orthorhombic Al2GaP3 (space group Cmc21, no. 36), (110) surface, 7.6 Å slab; optB86b-vdW; CBM depth below vacuum 3.95 eV
LuHCl, C substituting for H in a sheet, 1 in 8; HSE06 (remark: doubtful: the run may have ended in a false, metastable or unconverged electronic or spin state); CBM depth below vacuum 3.60 eV
Li5CuO4, (100) film, about 10 Å thick (on the ordered crystal's own axes), with K for the outermost Li; rev-vdW-DF2; CBM depth below vacuum 1.69 eV
Zn5S2SeTe2 (space group Cm), (010) surface, 4.0 Å film; LDA; CBM depth below vacuum 3.13 eV
TlLaI, nanosheet; mBEEF; CBM depth below vacuum 3.60 eV
RbCl3 (space group P-1), (100) surface, 16.5 Å film; PBEsol; CBM depth below vacuum 4.53 eV
rhombohedral ordered Mg0.5Hg0.5I (space group R-3m, no. 166), (11-20) surface, 12.3 Å slab; AM05; CBM depth below vacuum 2.53 eV
rhombohedral BiLuO3 (space group R3c, no. 161), (11-20) surface, 11.8 Å slab; BEEF-vdW; CBM depth below vacuum 3.35 eV
ceria (ceric oxide) (space group Fm-3m, no. 225), (111) surface, 6.2 Å slab; PBEsol+D3(BJ); CBM depth below vacuum 4.36 eV [experiment: CeO2 (Fm-3m): electron affinity = 4 eV (from conduction band minimum versus vacuum)]
rhombohedral ZrSHBr (space group R3m, no. 160), nanosheet, 2 ML; HSE06+D3(BJ) (remark: doubtful); CBM depth below vacuum 5.88 eV
monoclinic Bi4In2Ba3 (space group C2/m, no. 12), (010) surface, 4.9 Å slab; r2SCAN; CBM depth below vacuum 2.90 eV
rhombohedral Ca4N2BrI (space group R-3m, no. 166), (11-20) surface, 7.4 Å slab; PBEsol; CBM depth below vacuum 1.96 eV
monoclinic HgCd3S3Se (space group Cm, no. 8), (010) surface, 10.4 Å slab; r2SCAN; CBM depth below vacuum 4.39 eV
RbLiWO4 (space group I-4), (100) surface, 5.8 Å film; SG4; CBM depth below vacuum 1.17 eV
trigonal germanium monophosphide (GeP) (space group P-3m1, no. 164), nanosheet, 3 ML; HSE06+D3(BJ); CBM depth below vacuum 4.40 eV
orthorhombic CuLaO3 (space group Pbcm, no. 57), (010) surface, 12.6 Å slab; HSE06; CBM depth below vacuum 3.63 eV
cubic CrNaRb2F6 (space group Fm-3m, no. 225), (110) surface, 8.9 Å slab; HSE06; CBM depth below vacuum 1.86 eV
monoclinic ZnHgMgTe3 (space group Cm, no. 8), (010) surface, 8.9 Å slab; r2SCAN; CBM depth below vacuum 3.63 eV
orthorhombic AlGa2N3 (space group C2221, no. 20), (110) surface, 12.7 Å slab; r2SCAN; CBM depth below vacuum 5.55 eV
cubic elemental selenium (Se) (space group Pm-3m, no. 221), (111) surface, 9.7 Å slab; r2SCAN+D3(BJ)-ATM; CBM depth below vacuum 6.09 eV [experiment: Se (P3121): electron affinity = 3.7 eV]
InSbTe2 (space group R3m), (11-20) surface, 10.7 Å film; PBEsol; CBM depth below vacuum 4.05 eV
Pb5S3Se2 (space group I4/mmm), (110) surface, 12.0 Å film; PBEsol; CBM depth below vacuum 3.42 eV
rhombohedral AgBr3 (space group R-3m, no. 166), (11-20) surface, 8.4 Å slab; LDA; CBM depth below vacuum 5.73 eV
orthorhombic Fr2Se3 (space group Cmc21, no. 36), (110) surface, 13.0 Å slab; HSE06; CBM depth below vacuum 2.19 eV
tetragonal HgFr2F2Cl2 (space group I4/mmm, no. 139), (100) surface, 12.4 Å slab; HSE06; CBM depth below vacuum 2.78 eV
UB2O6 (space group C2), sheet, 3 layers; r2SCAN+D4; CBM depth below vacuum 5.57 eV
SnGe4S3Te2 (space group R3m), (11-20) surface, 8.1 Å film; r2SCAN; CBM depth below vacuum 4.00 eV
orthorhombic ordered MoS1.5Se0.5 (space group Pmc21, no. 26), nanosheet, layer number N = 1; r2SCAN+D3(BJ)-ATM (remark: doubtful); CBM depth below vacuum 4.48 eV
tetragonal Fe2Sr2OSe2F2 (space group I4/mmm, no. 139), (100) surface, 4.0 Å slab; PBEsol; CBM depth below vacuum 4.21 eV
monoclinic Rb2Se5 (space group C2/m, no. 12), (010) surface, 21.2 Å slab; MGGAC; CBM depth below vacuum 3.15 eV
orthorhombic barium trisulfide (BaS3) (space group Aea2, no. 41), (100) surface, 6.8 Å slab; r2SCAN; CBM depth below vacuum 3.13 eV
orthorhombic Ba5P4 (space group Cmce, no. 64), (001) surface, 4.2 Å slab; HSE12s; CBM depth below vacuum 1.43 eV